DFT results

formula  symmetry  case  theory  linear thermal expansion at 300 K in dynamics under a universal potential [10⁻⁶/K]
MgSi₂₃  Pm3̄n  temperature: 1200  PET-MAD, by classical dynamics at 300 K  7.0
Hf₄N₃  R3̄m  temperature: 1600  PET-MAD, by classical dynamics at 300 K  9.0
Y₂Ni₂Al  Immm  temperature: 800  PET-MAD, by classical dynamics at 300 K  13.66